When HgCd2Se2S in Cmc21 is calculated with r2SCAN+rVV10, the elastic constant (C44) is 12.0 GPa, the elastic constant (C55) is 12.0 GPa and the elastic constant (C66) is 12.9 GPa.
When Ca₂OsH₆ in Fm3̄m is calculated with r²SCAN, the elastic constant (C11) is 133 GPa, the elastic constant (C12) is 28.6 GPa and the elastic constant (C44) is 40.8 GPa.
We ran r2SCAN+rVV10 on Y₃Sb₂S in P3̄m1 and found that its elastic constant (C11) is 129 GPa, its elastic constant (C12) is 37.0 GPa, its elastic constant (C13) is 54.1 GPa, its elastic constant (C33) is 118 GPa, its elastic constant (C44) is 65.4 GPa and its elastic constant (C14) is 19.7 GPa.
We ran r²SCAN on LaCuGeF in P4/nmm and found that its elastic constant (C11) is 182 GPa, its elastic constant (C12) is 49.3 GPa, its elastic constant (C13) is 73.1 GPa, its elastic constant (C33) is 127 GPa, its elastic constant (C44) is 60.0 GPa and its elastic constant (C66) is 37.7 GPa.
We ran r2SCAN+U on NiGa(BO₃)₂ in P1̄ and found that its elastic constant (C44) is 85.1 GPa, its elastic constant (C55) is 83.2 GPa, its elastic constant (C66) is 124 GPa, its elastic constant (C14) is -25.5 GPa, its elastic constant (C15) is -16.5 GPa and its elastic constant (C16) is 24.7 GPa.
We ran r²SCAN on PON in P1 and found that its elastic constant (C24) is -1.7 GPa, its elastic constant (C25) is 0.1 GPa, its elastic constant (C26) is 1.0 GPa, its elastic constant (C34) is 1.9 GPa, its elastic constant (C35) is -0.6 GPa and its elastic constant (C36) is -2.3 GPa.
When TiMnSi in Pnma is calculated with r²SCAN, the elastic constant (C11) is 242 GPa, the elastic constant (C12) is 96.8 GPa, the elastic constant (C13) is 42.1 GPa, the elastic constant (C22) is 224 GPa, the elastic constant (C23) is 76.5 GPa and the elastic constant (C33) is 270 GPa.
When ScCrMn in I2₁2₁2₁ is calculated with r²SCAN, the elastic constant (C11) is 103 GPa, the elastic constant (C12) is 49.6 GPa, the elastic constant (C13) is 34.7 GPa, the elastic constant (C22) is 92.8 GPa, the elastic constant (C23) is 29.7 GPa and the elastic constant (C33) is 140 GPa.
We ran r²SCAN on Cs2U2W2O13 in P-1 and found that its elastic constant (C44) is 39.3 GPa, its elastic constant (C55) is 9.9 GPa, its elastic constant (C66) is 16.2 GPa, its elastic constant (C14) is 1.6 GPa, its elastic constant (C15) is -2.8 GPa and its elastic constant (C16) is -5.1 GPa.
When Mg₆Rh₅In in Immm is calculated with r²SCAN, the elastic constant (C44) is 80.5 GPa, the elastic constant (C55) is 49.4 GPa and the elastic constant (C66) is 75.0 GPa.
When Fe₂TiV₃(PO₄)₆ in P1 is calculated with r2SCAN+U, the elastic constant (C24) is -11.9 GPa, the elastic constant (C25) is 0.7 GPa, the elastic constant (C26) is -28.9 GPa, the elastic constant (C34) is -9.5 GPa, the elastic constant (C35) is -16.3 GPa and the elastic constant (C36) is -5.7 GPa.
We ran r2SCAN+U on Ca2MnNb2O8 in C2/c and found that its elastic constant (C46) is 0.1 GPa.
When MnInZrS₃ in Cmcm is calculated with r²SCAN, the elastic constant (C11) is 79.0 GPa, the elastic constant (C12) is 8.9 GPa, the elastic constant (C13) is 23.2 GPa, the elastic constant (C22) is 34.8 GPa, the elastic constant (C23) is 18.6 GPa and the elastic constant (C33) is 145 GPa.
We ran r²SCAN on Sc₂MgZn₂ in P4/mbm and found that its elastic constant (C11) is 121 GPa, its elastic constant (C12) is 39.4 GPa, its elastic constant (C13) is 56.2 GPa, its elastic constant (C33) is 94.4 GPa, its elastic constant (C44) is 66.3 GPa and its elastic constant (C66) is 52.1 GPa.
When CaCr₂(P₂O₇)₂ in P1 is calculated with r2SCAN+U, the elastic constant (C11) is 213 GPa, the elastic constant (C12) is 24.2 GPa, the elastic constant (C13) is 52.8 GPa, the elastic constant (C22) is 229 GPa, the elastic constant (C23) is 45.0 GPa and the elastic constant (C33) is 164 GPa.
We ran r²SCAN on InP3O9 in Cc and found that its elastic constant (C11) is 114 GPa, its elastic constant (C12) is 37.0 GPa, its elastic constant (C13) is 19.8 GPa, its elastic constant (C22) is 107 GPa, its elastic constant (C23) is 32.5 GPa and its elastic constant (C33) is 71.0 GPa.
When Ba₈Au₃ in R3̄ is calculated with r²SCAN, the elastic constant (C11) is 16.1 GPa, the elastic constant (C12) is 8.1 GPa, the elastic constant (C13) is 12.4 GPa, the elastic constant (C33) is 27.5 GPa, the elastic constant (C44) is 9.8 GPa and the elastic constant (C14) is 3.0 GPa.
We ran r2SCAN+rVV10 on La₆Bi₅Sb in C2/m and found that its elastic constant (C11) is 93.1 GPa, its elastic constant (C12) is 27.6 GPa, its elastic constant (C13) is 40.5 GPa, its elastic constant (C22) is 93.2 GPa, its elastic constant (C23) is 40.6 GPa and its elastic constant (C33) is 80.0 GPa.
When ZnNiPt₂O₆ in Cmmm is calculated with r2SCAN+U, the elastic constant (C11) is 366 GPa, the elastic constant (C12) is 148 GPa, the elastic constant (C13) is 122 GPa, the elastic constant (C22) is 414 GPa, the elastic constant (C23) is 178 GPa and the elastic constant (C33) is 383 GPa.
When YMgGa4 in Immm is calculated with r²SCAN, the elastic constant (C44) is 49.4 GPa, the elastic constant (C55) is 42.9 GPa and the elastic constant (C66) is 65.8 GPa.
We ran r²SCAN on Tb2BiO2 in I4/mmm and found that its elastic constant (C11) is 147 GPa, its elastic constant (C12) is 71.8 GPa, its elastic constant (C13) is 37.3 GPa, its elastic constant (C33) is 119 GPa, its elastic constant (C44) is 24.0 GPa and its elastic constant (C66) is 61.4 GPa.
When Sc3AuAl3Ge2 in P-62m is calculated with r²SCAN, the elastic constant (C11) is 154 GPa, the elastic constant (C12) is 79.2 GPa, the elastic constant (C13) is 68.6 GPa, the elastic constant (C33) is 189 GPa and the elastic constant (C44) is 73.3 GPa.
We ran r²SCAN on MnAuSb₂ in Pm and found that its elastic constant (C11) is 103 GPa, its elastic constant (C12) is 72.8 GPa, its elastic constant (C13) is 44.0 GPa, its elastic constant (C22) is 97.8 GPa, its elastic constant (C23) is 45.1 GPa and its elastic constant (C33) is 130 GPa.
When WCoIr2 in Cmcm is calculated with r²SCAN, the elastic constant (C44) is 125 GPa, the elastic constant (C55) is 142 GPa and the elastic constant (C66) is 145 GPa.
When Ni4Rh3B4 in Immm is calculated with r²SCAN, the elastic constant (C11) is 393 GPa, the elastic constant (C12) is 202 GPa, the elastic constant (C13) is 236 GPa, the elastic constant (C22) is 394 GPa, the elastic constant (C23) is 231 GPa and the elastic constant (C33) is 407 GPa.
When Ti6GaC in R-3 is calculated with r²SCAN, the elastic constant (C11) is 213 GPa, the elastic constant (C12) is 80.9 GPa, the elastic constant (C13) is 80.1 GPa, the elastic constant (C33) is 249 GPa, the elastic constant (C44) is 57.0 GPa and the elastic constant (C14) is 11.4 GPa.
When CaV₅O₇ in P2₁/m is calculated with r2SCAN+U, the elastic constant (C44) is 79.9 GPa, the elastic constant (C55) is 116 GPa, the elastic constant (C66) is 74.8 GPa, the elastic constant (C15) is -4.2 GPa, the elastic constant (C25) is 0.3 GPa and the elastic constant (C35) is -4.0 GPa.
When Cr₃FeB₂ in Fmm2 is calculated with r²SCAN, the elastic constant (C44) is 175 GPa, the elastic constant (C55) is 231 GPa and the elastic constant (C66) is 195 GPa.
When Ba₃Sr₃Ag₄ in Amm2 is calculated with r²SCAN, the elastic constant (C44) is 8.9 GPa, the elastic constant (C55) is 14.0 GPa and the elastic constant (C66) is 14.2 GPa.
When NiPdF6 in R-3 is calculated with r2SCAN+U, the elastic constant (C11) is 83.4 GPa, the elastic constant (C12) is 10.7 GPa, the elastic constant (C13) is 44.6 GPa, the elastic constant (C33) is 112 GPa, the elastic constant (C44) is 55.9 GPa and the elastic constant (C14) is -23.5 GPa.
We ran r²SCAN on Y₃RhPt₂In₃ in P6̄2m and found that its elastic constant (C11) is 149 GPa, its elastic constant (C12) is 91.9 GPa, its elastic constant (C13) is 94.0 GPa, its elastic constant (C33) is 120 GPa and its elastic constant (C44) is 48.8 GPa.
When hexagonal GaTe is calculated with r2SCAN+rVV10, the elastic constant (C11) is 80.8 GPa, the elastic constant (C12) is 20.6 GPa, the elastic constant (C13) is 8.4 GPa, the elastic constant (C33) is 30.0 GPa and the elastic constant (C44) is 8.9 GPa.